At the DFT-PBE level, Fe3CoMnNi in P4mm (on the lattice of Fe3CoPtNi) shows a net magnetization of 1.9 μB/atom.
At the DFT-r2SCAN level, TiCo2Al in P4/mmm, #123 shows a polycrystalline longitudinal sound velocity of 7.078 km/s, a polycrystalline transverse sound velocity of 4.148 km/s and a Debye temperature from elastic wave velocities of 593.4 K.
At the DFT-PBEsol level, NiCu in P-3m1, #164 (with the lattice vectors of NiPt) shows a net magnetization of 0.3 μB/atom.
At the PET-OMat-S (machine-learned potential) level, Ta2CoCu in Amm2, #38 (remark: doubtful: it relaxed to a cell whose proportions differ from the given one's by over 8%) shows a lowest zone-center optical phonon frequency (negative if imaginary) of 87.00 cm⁻¹.